Simulation summary

crystal & symmetry & system & theory & remark & result & expt. \\
\hline
ZnAs₂ (zinc diarsenide) & #164 & - & LDA+SOC & - & calculated bandgap energy 0.00 eV & ZnAs2 (P21/c): band gap = 0.92 eV \\
ordered Rb₀.₇₅K₀.₂₅NaS & #107 & - & AM05 & - & heat of formation -1.01 eV per atom & - \\
Au2SiS3 & Cmc21 & on the lattice of Ag2SiS3 & HSE06 & - & calculated bandgap energy 2.20 eV & - \\
BN & Fmm2 & +3.6% shear strain between [001] and [010] & rVV10 & - & calculated bandgap energy 3.42 eV & unstrained BN (hexagonal, P63/mmc): band gap = 5.95 eV (single crystal, direct) \\
CsRb₂MgBr₅ & #71 & - & PBEsol & - & electron effective mass m* 0.35 m0 & - \\
CoRh₂Pt & #119 & - & HSEsol & - & cell volume per atom 13.5 Å³/atom & - \\
MgAgSn₂ & #123 & - & HSE06 & - & calculated bandgap energy 0.00 eV & - \\
Ti2Pt & I4/mmm & - & EAM (force field) & without LO-TO splitting & highest phonon wavenumber at q = 0 (without LO–TO splitting) 262 cm⁻¹ & - \\